Simulation summary

r²SCAN+rVV10 gives a free-standing (110) film of 16 cation layers cut from zinc blende (F-43m) GaN (Miller indices referred to a 4.5 × 4.5 × 4.5 Å cell, clean surface) (remark: this method missed its lab check) a cation interlayer relaxation Δd_1,2 vs. bulk (counted from the surface inward, top and bottom averaged) of -15.8 %, a cation interlayer relaxation Δd_2,3 vs. bulk (counted from the surface inward, top and bottom averaged) of 3.9 %, a cation interlayer relaxation Δd_3,4 vs. bulk (counted from the surface inward, top and bottom averaged) of -1.3 %, a cation interlayer relaxation Δd_4,5 vs. bulk (counted from the surface inward, top and bottom averaged) of 0.3 %, a cation interlayer relaxation Δd_5,6 vs. bulk (counted from the surface inward, top and bottom averaged) of -0.2 % and a cation interlayer relaxation Δd_6,7 vs. bulk (counted from the surface inward, top and bottom averaged) of -0.1 %. r²SCAN+rVV10 gives a full inhibitor layer of (dimethylamino)trimethylsilane (bound by SiMe3(NMe2) + H* → SiC3H9* + C2H7N) on a-HfO₂ with an OH site density of 6.7 sites/nm² (1.19 nm² slab cell, inhibitor loading 2.5 molecules/nm²) (remark: one patch of a glass that a learned potential made; sensitive to the site) a mean d_Si-O at the adsorbate-surface interface of 1.66 Å, a mean Bader charge of the largest adsorbed fragment of a molecule of 0.84 e and a Δμ_z of the cell relative to the uninhibited surface, with z along the outward normal and positive meaning positive end outward of 0.16 e Å.